DFT results

* amorphous InGaZnO4 (cooled at 270 K/ps), O atom (bonded to 1 In, 1 Ga and 1 Zn; 3.82 Å from the defect) at an O vacancy (charge 0; the missing O was bonded to 1 In, 1 Ga and 2 Zn; nearest metals Ga at 1.5 Å, In at 1.9 Å, Zn at 2.2 Å, Zn at 2.5 Å and In at 3.5 Å): DFT-r2SCAN (remark: not checked against measurements; a learned potential made the glass; with the core hole its sign may differ) initial-state oxygen 1s core-electron binding energy minus its mean value in the film without defects -0.51 eV, change in the atom's initial-state O 1s binding energy on introducing the defect -0.08 eV
* amorphous SiO2 surface bearing 4.1 OH groups per nm², reaction [C7H18NO2Si]* + Ru(tmm)(CO)3 → [C7H18NO2Si]Ru(tmm)(CO)2* + CO (Ru(tmm)(CO)3 = tricarbonyl(trimethylenemethane)ruthenium) at a full inhibitor layer of (3-aminopropyl)triethoxysilane (bound by APTES + H* → SiC7H18NO2* + C2H6O; 1.4 per nm²), less one molecule per cell,, 1.45 nm² supercell: ωB97M-V//r²SCAN+rVV10 (remark: not checked against measurements; an unconfirmed saddle; one patch of a glass that a learned potential made; the slab has a lower form) transition-state level, with the zero of energy at the separated reactants 1.49 eV, activation energy from the adsorbed state 2.29 eV